Calculated properties

PBEsol gives Al3P2As (#44) (remark: without LO-TO splitting) a top optical phonon of 431 cm⁻¹.